Simulation summary

ordered MoSe₀.₂₅Te₁.₇₅ (space group Pm, #6), biaxially strained by -1.5% in the (001) plane by GLLB-SC => calculated band gap 1.08 eV